{"compound": "threefold-coordinated Si atom (O_3≡Si•) near the interface of SiO2 on polar 4H-SiC faces", "system": "4.6 Å into the amorphous SiO2 from interface 1, the Si face, (0001), of 4H-SiC against SiO2, total charge +1, reaction: Si-H → bare Si + H on a nearby anion", "method": "r2SCAN meta-GGA", "remark": "one path at one site in one model; the products have a lower arrangement; the same calculation in HSE06 missed its lab check", "energy of the final state relative to the neutral passivated site alone and a hole at the valence edge of 4H-SiC [eV]": 2.34}